When orthorhombic intermetallic TiTlPb (Fddd) is calculated with DFT-r2SCAN, the density is 10.39 g/cm^3, the crystal binding energy relative to isolated atoms is 3.20 eV/atom and the DOS(EF) is 0.582 per eV per atom.
When Zn4In3Ge4Te12 (P3m1) is calculated with r²SCAN+rVV10, the density is 6.18 g/cm^3, the formation energy ΔEcp relative to the most competing phases is 82 meV/atom, the crystal binding energy relative to isolated atoms is 2.90 eV/atom and the DOS(EF) is 0.16 per eV per atom.
When tetragonal titanium platinum silicide TiPt5Si (P4/mmm) is calculated with DFT-r2SCAN, the density is 16.40 g/cm^3, the formation energy ΔEcp relative to the most competing phases is -29 meV/atom, the crystal binding energy relative to isolated atoms is 6.29 eV/atom and the DOS(EF) is 0.20 per eV per atom.
When Li2Ni4O5 (P-3m1) is calculated with r²SCAN+U+rVV10, the density is 5.73 g/cm^3 and the formation energy ΔEcp relative to the most competing phases is 10 meV/atom.
We ran DFT-r2SCAN on hexagonal intermetallic Ta2MnCo3 (P63/mmc) and found that its density is 12.65 g/cm^3, its crystal binding energy relative to isolated atoms is 5.68 eV/atom and its DOS(EF) is 1.157 per eV per atom.
We ran DFT-r2SCAN on orthorhombic scandium zirconium germanide Sc2Zr3Ge5 (Cmcm) and found that its density is 6.38 g/cm^3, its formation energy ΔEcp relative to the most competing phases is 4 meV/atom, its crystal binding energy relative to isolated atoms is 5.33 eV/atom and its DOS(EF) is 0.36 per eV per atom.
We ran DFT-r2SCAN on ScHfB3 (Cmcm) and found that its density is 7.59 g/cm^3, its crystal binding energy relative to isolated atoms is 6.64 eV/atom and its DOS(EF) is 0.324 per eV per atom.
We ran r²SCAN+rVV10 on Si5Se2S8 (Ibam) and found that its density is 2.46 g/cm^3, its formation energy ΔEcp relative to the most competing phases is 14 meV/atom and its crystal binding energy relative to isolated atoms is 4.28 eV/atom.